At the ωB97M-V/SMD//B3LYP-D4 level, aqueous-phase scission of the indium–arsenic bond in In(OH)2(H2O)-AsH2 (a molecular model for InAs) by the OH⁻ ion (2 further explicit waters, etchant at 1 mol/L, hydrolysis) (remark: this method missed its lab check; the metal has fewer neighbors than in many solids, so may react far more easily than its film; the metal may hold too few waters; ωB97M-V's barriers on metals are below measured ones) shows an electronic part (gas phase) of the Gibbs activation barrier at 25 °C of 110.7 kJ/mol, a continuum solvation contribution to ΔG‡ at 25 °C of 16.0 kJ/mol, a ΔZPE term of the free-energy barrier ΔG‡ at 25 °C of -16.0 kJ/mol, a thermal enthalpy component of the free energy barrier at 25 °C of -0.7 kJ/mol and an entropic contribution (−TΔS‡) to the Gibbs free energy of activation at 25 °C of 1.7 kJ/mol.
At the ωB97M-V/SMD//B3LYP-D4 level, OH⁻-induced rupture of the Ge–Ge bond in the model germanium cluster GeH2(OH)-GeH3 in water with N(CH3)4⁺ present (3 further explicit waters, etchant at 1 mol/L, its parts already together, associative path) (remark: this method missed its lab check; ωB97M-V's barriers for Ge and SiGe are far above those from measured etch rates) shows an electronic part (gas phase) of the Gibbs activation barrier at 25 °C of -84.3 kJ/mol, a continuum solvation contribution to ΔG‡ at 25 °C of 110.5 kJ/mol, a ΔZPE term of the free-energy barrier ΔG‡ at 25 °C of -6.5 kJ/mol, a thermal enthalpy component of the free energy barrier at 25 °C of 1.4 kJ/mol and an entropic contribution (−TΔS‡) to the Gibbs free energy of activation at 25 °C of 48.6 kJ/mol.
At the ωB97M-V/SMD//B3LYP-D4 level, the aqueous reaction Si(OH)3-OH + H3O⁺ (acid hydrolysis of the Si-O bond) (2 further explicit waters, etchant at 1 mol/L, associative path) (remark: this method missed its lab check; probably too high, as the hydronium must stay beside the bond) shows an electronic part (gas phase) of the Gibbs activation barrier at 25 °C of -57.5 kJ/mol, a continuum solvation contribution to ΔG‡ at 25 °C of 62.4 kJ/mol, a ΔZPE term of the free-energy barrier ΔG‡ at 25 °C of 4.3 kJ/mol, a thermal enthalpy component of the free energy barrier at 25 °C of -1.3 kJ/mol and an entropic contribution (−TΔS‡) to the Gibbs free energy of activation at 25 °C of 48.8 kJ/mol.
At the ωB97M-V/SMD//B3LYP-D4 level, water attack on cluster-modeled SiO2 (Si(OSiH3)(OH)2-OSiH3) with Si-O bond rupture in aqueous solution (6 further explicit waters, in pure water, associative path) (remark: this method missed its lab check) shows an electronic part (gas phase) of the Gibbs activation barrier at 25 °C of -9.9 kJ/mol, a continuum solvation contribution to ΔG‡ at 25 °C of 17.5 kJ/mol, a ΔZPE term of the free-energy barrier ΔG‡ at 25 °C of 8.5 kJ/mol, a thermal enthalpy component of the free energy barrier at 25 °C of -7.3 kJ/mol and an entropic contribution (−TΔS‡) to the Gibbs free energy of activation at 25 °C of 68.1 kJ/mol.